Computed values

HSEsol run on Zn3CdSb4P4 (P1) (remark: doubtful: it includes the strain energy of another functional's geometry) finished: mixing enthalpy with respect to C2 CdSbP and C2 ZnSbP = 9.010 meV per atom